Computed values

Compound & Symmetry & Functional & Mean Se–neighbor distance (6 nearest neighbors) [Å] \\
\hline
monoclinic Na$_{2}$LaBiSe$_{4}$ & P2/m & r2SCAN & 3.028 \\